First-principles data

crystal & space group & theory & ⟨V_Bader⟩(La) [Å^3] & ⟨V_Bader⟩(Ge) [Å^3] & ⟨V_Bader⟩(Si) [Å^3] \\
\hline
La3Ge3Si & Imm2 & r²SCAN & 24.7 & 26.6 & 22.3 \\